Formula  Case  Method  Remark  EA (bulk band edge, lower-vacuum-level surface) [eV]
T-phase (P42/nmc) Hf0.5Zr0.5O2 (101) film with 5 layers of metal ions and vacuum on both sides  indices in the a, b, c = 3.6, 3.6, 5.2 Å setting, Hf/Zr alternating plane by plane, after adsorption of 3 H2O per side per 45 Å² cell  r2SCAN+rVV10  not checked against measurements; it may have no barrier to the lower form; sensitive to the arrangement of H; only metastable; the k-mesh can miss a band edge  1.62